Computed values

DFT-r2SCAN gives Li2PbSn2 in P4/mmm, no. 123 a volume of 22.9 Å³/atom.
DFT-r2SCAN predicts that ZrO2 in Pbcn, no. 60 has a formation energy of -3.70 eV/atom. Experiment gives ZrO2 (baddeleyite, P21/c) a formation enthalpy of -1097.5 kJ/mol (298.15 K).
rev-vdW-DF2 predicts that SiAsCl in Pmn21 has a volume of 24.9 Å³/atom.
DFT-PBE predicts that YMgTl2 in Fm-3m, no. 225 has a net magnetic moment of 0.00 μB/atom.
r2SCAN with the coupling to phonons predicts that ErNb3C4 in R-3m, no. 166 has a Sommerfeld coefficient γ in r2SCAN of 14.58 mJ/(mol K²).
DD-RSH-CAM predicts that LiSmSe2 in R-3m, no. 166 (remark: 4f levels left out) has a calculated excess of the least direct gap over the band gap by DD-RSH-CAM of 1.17 eV.
a calculation of effective masses (r2SCAN on HSE06's structure, without spin-orbit coupling) predicts that Sr2CdZnO4 in P2_1/m, no. 11 has a mean hole mass of 2.22 mₑ, a density-of-states mass of the electrons of 0.35 mₑ, an electron mass in the lightest direction of 0.33 mₑ, an electron mass in the heaviest direction of 0.41 mₑ, an electrons' distance to the next band at their edge of 1.78 eV and a density-of-states mass of the holes of 5.56 mₑ.
r2SCAN with independent particles and HSE06's gap, where absorption reaches 1 per μm predicts that NaSbSCl2 in Cmcm (gap: HSE06, wavelength: 589, thickness: 500) (remark: by direct transitions alone, 0.30 eV above the indirect gap) has a photon energy at which absorption reaches 1 per μm of 3.33 eV.
r2SCAN+rVV10 gives PdSiAs in P2_13, no. 198 a formation energy of -0.17 eV/atom.
DFT-PBEsol predicts that CsPd5PbS2 in P4/mmm, no. 123 has a spin polarisation of the current, negative for the minority spin of 0.0 % and a difference between the highest and the lowest plasma frequency of 2.56 eV.
DFT-r2SCAN predicts that Y3Ni2 in R-3 has a net magnetic moment of 0.00 μB/atom.
DFT-r2SCAN predicts that LiMgH3 in R3c, no. 161 has a volume of 9.4 Å³/atom.